Calculated properties

| formula | space group | theory | remark | total magnetic moment per atom [Bohr magnetons per atom] |
|---|---|---|---|---|
| NaO₂Ta | P2₁/m | DFT-r2SCAN | - | 0.00 |
| Na₃OS₃V | R3m | HSE06+D3 | - | 0.00 |
| HgCdAs2P2 | C222 | r2SCAN+rVV10 | - | 0.00 |
| KRhTe2 | R-3m | r2SCAN+rVV10 | - | 0.00 |
| In₃Se₄Ta | I4̄3m | r2SCAN+rVV10 | - | 0.00 |
| Ca₄DyO₅ | I4/m | DFT-r2SCAN | 4f moments left out | 0.00 |
| ErHg₄Zr₃ | Im3̄m | DFT-r2SCAN | 4f moments left out | 0.00 |
| Fe₂HNi | I4/mmm | DFT-r2SCAN | - | 1.51 |
| Au₃CuSi₂Te₈Zn₂ | P4̄ | DFT-r2SCAN | - | 0.00 |
| Cu₂HgTe₄Ti | P4̄2m | DFT-r2SCAN | - | 0.00 |
| tetragonal AuCl₃Cs perovskite | I4/mmm | r2SCAN+rVV10 | - | 0.00 |
| Mg₃N₁₆Zr₁₂ | R3̄m | DFT-r2SCAN | - | 0.00 |
| CaHfO₈V₂ | I4̄ | DFT-r2SCAN | - | 0.00 |
| MoO3 | C2 | rev-vdW-DF2 | - | 0.00 |
| Au₆LiV | Fm3̄m | DFT-r2SCAN | - | 0.44 |
| MgGa2O4 | Pnma | DFT-r2SCAN | - | 0.00 |